Calculated properties

1. CVMo in P3m1, 1 + 1 superlattice: HSE DOS within ~0.4 eV of EF 0.379 states/eV per atom
2. Hf4Au2AlIn in P4/mmm, periodic 1/1 multilayer: GGA-PBEsol DOS within ~0.4 eV of EF 0.821 states/eV per atom
3. Ca2PdIrIn in Pmmn, periodic 2/2 multilayer: SOGGA11 DOS within ~0.4 eV of EF 0.458 states/eV per atom
4. WPtPd in Imm2: r²SCAN DOS within ~0.4 eV of EF 0.512 states/eV per atom
5. Y4PdPtAl2 in Pmm2, periodic 2/2 multilayer: GGA-PBEsol DOS within ~0.4 eV of EF 0.919 states/eV per atom
6. L12 TaCo3 in Pm-3m: r²SCAN DOS within ~0.4 eV of EF 0.826 states/eV per atom
7. MoRh2Al3 in P4/mmm: r²SCAN (remark: doubtful: the cells may be in different spin or electronic states, so their differences needn't come from the stated change) DOS within ~0.4 eV of EF 0.495 states/eV per atom
8. Ag2Ga in Cmcm: r²SCAN DOS within ~0.4 eV of EF 0.269 states/eV per atom
9. vanadium(IV) selenide in R3m: r2SCAN+D3(BJ) (remark: doubtful: the average over energy may be far from the value at the Fermi level itself, and can even change the other way) DOS within ~0.4 eV of EF 0.478 states/eV per atom
10. HfVNi2Ge2 in Pmm2, periodic 1/1 multilayer: LAK DOS within ~0.4 eV of EF 0.668 states/eV per atom, spin polarisation of the electronic states near the Fermi level 16.41 %, highest spin magnetic moment among all atomic sites 1.845 Bohr magnetons
11. CaLaCu2Si2Ge2 in Amm2, periodic 1/1 multilayer: HSE DOS within ~0.4 eV of EF 0.240 states/eV per atom
12. TaFe4Zn in F-43m: DFT-LDA DOS within ~0.4 eV of EF 0.932 states/eV per atom, spin polarisation of the electronic states near the Fermi level -14.67 %, Hill-averaged shear modulus GH 105.7 GPa, Young's modulus E in the Hill approximation 276.4 GPa, elastic tensor component C11 367.4 GPa, elastic tensor component C12 176.6 GPa
13. Pt6AgAu in P4/mmm, periodic 3/3 multilayer: TM DOS within ~0.4 eV of EF 0.988 states/eV per atom
14. IrSnPb in P4/nmm, periodic 1/1 multilayer: r²SCAN DOS within ~0.4 eV of EF 0.415 states/eV per atom
15. L12 PtCu3: GGA-PBEsol DOS within ~0.4 eV of EF 0.475 states/eV per atom
16. Sc3SiS2 in Immm: HSE DOS within ~0.4 eV of EF 0.248 states/eV per atom